DFT results

NaMnPaSe₄ (space group Imma, orthorhombic) by r²SCAN+rVV10 -> mean Bader effective charge Q_B of Na 0.84 e, mean Bader effective charge Q_B of Mn 1.19 e, mean Bader effective charge Q_B of Pa 2.17 e, mean Bader effective charge Q_B of Se -1.05 e
Ru₂PdPt₈ (space group C2/m, monoclinic) by DFT (r2SCAN) -> mean Bader effective charge Q_B of Ru 0.48 e, mean Bader effective charge Q_B of Pd 0.14 e, mean Bader effective charge Q_B of Pt -0.14 e
V3P2 (space group P4/m) by DFT (r2SCAN) -> mean Bader effective charge Q_B of V 0.99 e, mean Bader effective charge Q_B of P -1.48 e
ErNiBC (space group P4/nmm) by DFT (r2SCAN) -> mean Bader effective charge Q_B of Er 1.82 e, mean Bader effective charge Q_B of Ni -0.14 e, mean Bader effective charge Q_B of B 0.52 e, mean Bader effective charge Q_B of C -2.20 e
FrRb₃At₄ (space group Cmmm, orthorhombic) by r²SCAN+rVV10 -> mean Bader effective charge Q_B of Fr 0.78 e, mean Bader effective charge Q_B of Rb 0.81 e, mean Bader effective charge Q_B of At -0.81 e
LaMg₉Ag₂ (space group I4₁/amd, tetragonal) by DFT (r2SCAN) -> mean Bader effective charge Q_B of La 1.22 e, mean Bader effective charge Q_B of Ag -4.13 e
Hf₄CoSi (space group P4/mcc, tetragonal) by DFT (r2SCAN) -> mean Bader effective charge Q_B of Hf 0.87 e, mean Bader effective charge Q_B of Co -1.81 e, mean Bader effective charge Q_B of Si -1.66 e
NiPd₂B (space group Pmma, orthorhombic) by DFT (r2SCAN) -> mean Bader effective charge Q_B of Ni 0.16 e, mean Bader effective charge Q_B of Pd -0.09 e, mean Bader effective charge Q_B of B 0.02 e
BiCuS (space group Pnma, orthorhombic) by DFT (r2SCAN) -> mean Bader effective charge Q_B of Bi 0.39 e, mean Bader effective charge Q_B of Cu 0.46 e, mean Bader effective charge Q_B of S -0.85 e
SrLa₂O₄ (space group Cmcm, orthorhombic) by DFT (r2SCAN) -> mean Bader effective charge Q_B of Sr 1.59 e, mean Bader effective charge Q_B of La 2.06 e, mean Bader effective charge Q_B of O -1.43 e
Nb6Ru5Cu (space group Immm) by DFT (r2SCAN) -> mean Bader effective charge Q_B of Nb 1.07 e, mean Bader effective charge Q_B of Ru -1.16 e, mean Bader effective charge Q_B of Cu -0.58 e
Ba2SiTe4 (space group Pnma) by r²SCAN+rVV10 -> mean Bader effective charge Q_B of Ba 1.45 e, mean Bader effective charge Q_B of Si 1.05 e, mean Bader effective charge Q_B of Te -0.99 e